First-principles data

DFT (PBEsol) predicts that Pd3CuAg2O6 [P2/m] has a bulk modulus of 151 GPa.

CAM-B3LYP gives ordered Hf0.5Zr0.5S2 [#10] a theoretical smallest direct gap of 4.504 eV.

DFT-LDA gives iron monosilicide [#221] ((001) biaxial strain, ε = +3%) a lowest optical phonon at the zone centre (negative if imaginary) of 296.2 cm⁻¹.

hybrid DFT (HSE06) predicts that SrAl2B2O7 [R32] (on the lattice of CaAl2B2O7) has a theoretical band gap of 6.60 eV.

DFT (PBEsol) gives B2Al2NP3 [#5] a volume of 13.2 Å³ per atom.

RPA@r2SCAN predicts that ordered K0.5Na0.5H2N [#6] (remark: doubtful: the cell and its end members may not have kept one structure) has an energy of mixing from KH2N and NaH2N in the P21/m structure of 23.86 meV/atom.

HSEsol predicts that RaMgPH [P3m1] (-1% biaxial strain in the (0001) plane) has a theoretical smallest direct gap of 3.027 eV, an energy relative to the unstrained cell of 1.972 meV/atom and a mean in-plane stress, positive in tension of -1.246 GPa.

DFT (PBEsol) predicts that MoPtAl2 [#123] has a resistivity at 300 K of 23.3 μΩ cm.

DFT (r2SCAN) predicts that Ca2Pt2Ga [#71] (at the lattice parameters of Ca2Pt2Sn) (remark: without LO-TO splitting) has a top optical phonon of 199 cm⁻¹.

hybrid DFT (HSE06) gives AgCuZnSiS4 [#82] a lowest optical phonon at the zone centre (negative if imaginary) of 63.76 cm⁻¹.

PBEsol+SOC predicts that CuO2F6 [P-1] (at 1 GPa) has a net moment of 0.11 μB per atom.

PET-OMAD-S (machine-learned potential) predicts that PbCd5Te2S4 [#1] has a transverse speed of sound in a polycrystal of 1.345 km/s and an elastic Debye temperature of 147.6 K.